Calculated properties

Compound; Space group; System; Functional; Remark; Result
BeGa2SiN4; I-42m, No. 121; on the lattice of BeAl2SiN4; sX-LDA; -; theoretical smallest direct gap 4.794 eV
WPd2; Immm, No. 71; -; PET-MAD-S 1.6 (machine-learned potential); without LO-TO splitting; highest zone-center phonon 224 cm-1
GaBiTe2; C2/m, No. 12; -; HISS; -; theoretical band gap 0.5 eV
TaZrMo4; F-43m; -; MACE-MPA-0 (machine-learned potential); -; lowest optical phonon at the zone centre (negative if imaginary) 111.6 cm⁻¹